DFT results

formula & case & method & remark & thermodynamic charge-state transition energy (0/-2) from the top of the silicon valence band [eV] & trap depth below the Si conduction band, 0/-2 transition [eV] & E(0/-2) − E_V, with E_V of amorphous SiO₂ [eV] & E_C − E_t (0/-2, a-SiO₂) [eV] \\
\hline
interstitial O near the SiO₂/Si(110) interface & 1.2 Å into Si from interface 2, 2 Si bonds at q = 0, 2 Si bonds at q = -2 & HSE06 & one site in one model; one charge is only metastable; its rebonding leaves an atom further out short of a bond; this method missed its lab check & 2.43 & -1.31 & 6.03 & 1.44 \\